Computed values

compound, symmetry, system, method, remark, result, experiment
Fe2CoMn, R3m, -, DFT-PBE, doubtful, net magnetization 0.92 Bohr magnetons per atom, -
cubic MnO2, Fd-3m, biaxially strained by -0.75% in the (001) plane, DFT-PBEsol, -, crystal density 4.514 g cm⁻³; mean distance to the closest neighbouring atom 1.895 Å; shortest Mn–X distance (X in the first shell) 1.895 Å; distance from Mn to its farthest first-shell neighbor 1.902 Å; out-of-plane strain normal to (001) 0.677 %, "unstrained MnO2 (pyrolusite, P42/mnm): density 5 g/cm³"
InGa2Al3N6, Cm, -, DFT-PBE, -, atomic volume 11.8 Å3/atom, -
orthorhombic GeSi2, Imma, external pressure of 1.5 GPa, DFT (LDA), doubtful, electron band mass 0.33 mₑ, -
trigonal Cu6SeS5, P3m1, external pressure of 3 GPa, DFT-PBE, -, electronic density of states near the Fermi level (within about 0.4 eV) 0.320 states/eV per atom, -
trigonal TaSn2S4Se2, P-3m1, -, optB88-vdW, doubtful: it includes the strain energy of another functional's geometry, formation energy per atom -0.65 eV per atom, -
ordered GeSe0.5Te0.5, -, "two-dimensional (2D) nanosheet, biaxially strained in plane by +2%", DFT-r2SCAN, -, calculated minimum direct band gap 0.951 eV, -
AgInAsCl, P3m1, +1% biaxial strain in the (0001) plane, DFT-r2SCAN, -, strain energy per atom 1.407 meV per atom; avg. in-plane stress (+ = tension) 0.796 GPa, -